Simulation summary

| crystal | system | theory | remark | result |
|---|---|---|---|---|
| reaction Si3H8* → SiH3SiH2SiH2* + H* on Ni/Si-terminated NiSi(111) with 1.9 dmap (1-dimethylamino-2-propoxide) per nm² preadsorbed | 1.54 nm² cell, dmap: 1-dimethylamino-2-propoxide | optB88-vdW//rev-vdW-DF2 | not checked against measurements; an adsorbed state may be short-lived; it may split as it lands; the layer rearranges into a lower form than its reference; the layer has a lower arrangement that the search missed | reaction energy (each species adsorbed separately) -1.08 eV |
| NH2/NH-terminated β-Si3N4(10-10) (4.5 NH2/nm², 4.5 NH/nm²) | etch step (*N)2SiF2 + HF(g) → (*N)SiF3 + *NH (HF breaking the Si-N back bond, with a neighbouring group of the surface as the proton's relay; once the site has reacted with 1 HF), computational cell spanning 1.32 nm² in the surface plane | rev-vdW-DF2//r2SCAN+rVV10 | not checked against measurements; other bonds change too | reaction energy (from the separated reactants to the product, at the best site found) -1.06 eV |
| reaction HMe-amd* → Me-amd* + H* on Al/Cu-terminated θ-CuAl2(101) | HMe-amd: N,N'-dimethylacetamidine, Me-amd: N,N'-dimethylacetamidinate | optB88-vdW//rev-vdW-DF2 | not checked against measurements | reaction energy (each species adsorbed separately) -0.51 eV |
| densified amorphous SiO2 | reaction Si-O + HCl → Si-Cl + H-O of one molecule with one Si-O bond, lowest found in a search over such bonds | r2SCAN on r2SCAN+rVV10 geometries | the same calculation in r2SCAN+rVV10 missed its lab check on reaction energies; the glass is a bond-switching model | reaction energy (from the free gas and the empty glass, negative if favourable) 0.01 eV |
| the reaction CH3OH* → CH3* + OH* on Rh(111) precovered with 1.3 hfac per nm² | 1.57 nm² cell, hfac: hexafluoroacetylacetonate | RPBE//rev-vdW-DF2 | not checked against measurements | reaction energy (each species adsorbed separately) 0.34 eV |
| clean MgO(100) | ligand transfer O* + MoF6 → O-MoF5* + F*, which hands F to a top Mg atom (originally bonded to 5 O), simulation cell with a 1.41 nm² cross-section parallel to the surface | RPBE//r2SCAN+rVV10 | not checked against measurements; includes a rearrangement of the surface; its electronic state is in doubt; the path was followed in a higher electronic state | reaction energy (from the separated reactants to the product) 0.20 eV |
| the reaction Sc(cyclo[CCHCHCHCH])CpCl* → ScCpCl* + cyclo[CCHCHCHCH]* on Sc/Si-terminated ScSi(010) (axes c < a < b) | - | rev-vdW-DF2 | this method puts whole depositions too far uphill | reaction energy (each species adsorbed separately) 0.98 eV |
| TiSi2(131) surface step HCHO(ad) → CH2(ad) + O(ad) (Strukturbericht C54, Si/Ti-terminated, cell edges a < b < c) | - | r2SCAN+rVV10//rev-vdW-DF2 | not checked against measurements | reaction energy (each species adsorbed separately) -1.74 eV |
| (2×1)-reconstructed Si0.5Ge0.5(100) surface with each dimer atom terminated by one chlorine atom | etch step (*Si)2SiCl2 → the surface without it + SiCl2(g) (SiCl2 leaving; once the site has reacted with 1 HCl), at the Si that starts bonded to Cl at 2.06, Cl at 2.07, Si at 2.36 and Si at 2.38 Å, whose 2.36 Å bond breaks, whose 2.38 Å bond breaks, 1.22 nm² cell | HSE06-D3(BJ)//r2SCAN+rVV10 | not checked against measurements; includes the strain of a crowded layer; one random arrangement of the alloy; other bonds change too | reaction energy (to the adsorbed products, before desorption) 2.31 eV |
| non-crystalline MgSiO3 | reaction Si-O + HBr → Si-Br + H-O of one molecule with one Si-O bond, one scissile bond (1.64 Å, chosen for a low TS), attacked Si center bound to 4 O, leaving-group O to 2 Si and 1 Mg at 124° and 130° to the scissile bond | r2SCAN on r2SCAN+rVV10 geometries | the same calculation in r2SCAN+rVV10 missed its lab check on reaction energies; a learned potential made the glass; other bonds change too; the search is unsure in glasses with a metal | reaction energy (from the free gas and the empty glass, negative if favourable) 2.21 eV |
| LaF3(0001) | ligand transfer F* + B(OCH3)3 → OCH3* + BF(OCH3)2, which hands OCH3 to a top La atom (originally bonded to 9 F), simulation cell with a 1.33 nm² cross-section parallel to the surface | HSE06-D3(BJ)//r2SCAN+rVV10 | not checked against measurements; other bonds change too | reaction energy (from the separated reactants to the separated products) 0.36 eV; desorption energy of the gaseous product 1.20 eV |
| dissociation of adsorbed SiBr2I2 into SiBr2I* and I* on Si-terminated Mo5Si3(110) | - | RPBE//rev-vdW-DF2 | not checked against measurements | reaction energy (each species adsorbed separately) -0.27 eV |
| surface reaction CH3CH2OH* → CH3CHOH* + H* on the (110) face of molybdenum with 1.1 preadsorbed C6H5CH3 per nm² | 1.75 nm² of surface per periodic cell | RPBE//rev-vdW-DF2 | not checked against measurements | reaction energy (each species adsorbed separately) -0.21 eV |
| cleavage of SiH3Cl* into SiH3* and Cl* on CsCl-structured RuSi(110) with Ru/Si termination and 12.3 preadsorbed F per nm² | 0.97 nm² of surface per periodic cell | RPBE//rev-vdW-DF2 | not checked against measurements; the surface itself rearranges; the layer rearranges into a lower form than its reference; an adsorbed state may be short-lived; it may split as it lands; the layer has a lower arrangement that the search missed; may include a further rebuilding of the surface | reaction energy (each species adsorbed separately) 0.97 eV |
| phosphosilicate glass with one P to eight Si (modelled as Si32P4O74) | reaction P-O + H2S → P-SH + H-O of one molecule with one P-O bond, at one 1.55 Å bond picked as typical, with the attacked P bonded to 4 O, and the leaving O to 1 P and 1 Si at an angle of 152° to the bond | rev-vdW-DF2 on r2SCAN+rVV10 geometries | the same calculation in r2SCAN+rVV10 missed its lab check on reaction energies; the glass is a bond-switching model | reaction energy (from the free gas and the empty glass, negative if favourable) 0.70 eV |
| the reaction HfCpCl3* → HfCpCl2* + Cl* on Si-terminated HfSi(210) (axes b < c < a) | - | optB88-vdW//rev-vdW-DF2 | this method puts whole depositions too far uphill | reaction energy (each species adsorbed separately) -0.34 eV |